Calculated properties

## LaPd2F8 (C2/m, monoclinic)
r2SCAN and HSE06 results
remark: has imaginary modes
electronic permittivity: 3.11
refractive index: 1.76
birefringence: 0.220
reflectance below the gap: 0.076
electronic polarisability: 16.1 Å³ per formula unit
highest polar longitudinal frequency: 654 cm-1